DFT results

DD-RSH-CAM with spin-orbit coupling gives NaMgAs (P4/nmm) a calculated band gap of 2.04 eV.